Crystal & System & Method & Remark & Increase in Gibbs energy at 25 °C across the pair of points setting the barrier in ωB97M-V [kJ/mol] \\
\hline
the aqueous cleavage of the Si-Si bond of Si(OH)F-Si on an edge of a ten-atom cage cut from silicon and capped with H, as on a (100) face (a cluster model of silicon) by water & 3 further explicit waters, in pure water, direct path with no adduct & B3LYP-D4/C-PCM & this method missed its lab check & 93.6 \\
AcOOH-mediated oxidation of the silicon model compound SiH$_2$(OH)–SiH$_3$ at its Si–Si bond in water & 1 M etchant, +3 explicit H2O, multi-step oxidation & B3LYP-D4/C-PCM & this method missed its lab check & 74.6 \\